DFT results

| compound | space group | case | method | remark | isotropic hyperfine constant a(²⁹Si) [MHz] | ²⁹Si dipolar hyperfine coupling T (A∥ = a_iso + 2T) [MHz] |
|---|---|---|---|---|---|---|
| diamond cubic Si | Fd-3m | Al on Si's site next to a vacancy of Si, charge -1, spin 1, about D3d symmetry, nucleus: Si with 4 Si at 2.34 to 2.36 Å, 2.35 Å from the atom with the most spin, mean of 12 alike | r²SCAN on HSE06 geometries | the ground state is unsure; the isotropic part lacks core polarization | -2.23 | -1.23 |
| β-trisilicon tetranitride | P6₃/m | complex formed by C on the Si site and C on the Si site, charge -1, spin 1/2, about C1 symmetry, nucleus: Si with 4 N at 1.72 to 1.74 Å, 2.58 Å from the atom with the most spin | PBEsol on HSE06 geometries | this charge is never the stable one; the isotropic part lacks core polarization | -85.1 | -4.29 |
| 4H-carborundum | P6₃mc | complex formed by N at an interstitial site and N on the C site, 4H polytype, charge +1, spin 1/2, on the quasi-cubic site of C, about Cs symmetry, nucleus: Si with 1 N at 1.72 Å and 3 C at 1.84 to 1.90 Å, 2.51 Å from the atom with the most spin | r²SCAN on HSE06 geometries | the isotropic part lacks core polarization | -74.4 | -4.53 |
| alpha-quartz silicon(IV) oxide | P3₂21 | Fe at an interstitial site, charge +1, spin 3/2, about C2 symmetry, nucleus: Si with 4 O at 1.60 to 1.65 Å, 2.94 Å from the atom with the most spin, mean of 2 alike | r²SCAN on HSE06 geometries | the isotropic part lacks core polarization | -0.37 | -0.56 |
| sinoite (disilicon dinitride oxide) | - | O on the N site, charge -2, spin 1/2, about C1 symmetry, nucleus: Si with 1 O at 1.64 Å and 3 N at 1.71 to 1.73 Å, 3.17 Å from the atom with the most spin | PBEsol on HSE06 geometries | this charge is never the stable one; the isotropic part lacks core polarization | -53.0 | -2.54 |